DFT results

free-standing (001) slab of monoclinic (P21/c) HfO₂ with 6 cation layers, 2 N substituted for 3 O, 1× per 26 Å² surface cell on each side / r²SCAN+rVV10 (remark: not checked against measurements) / surface stress along the cell's 5.09 Å edge (positive if tensile): -0.35 N/m / surface stress perpendicular to the cell's 5.09 Å edge (positive if tensile): 5.19 N/m / magnitude of the shear surface stress along the cell's 5.09 Å edge: 4.77 N/m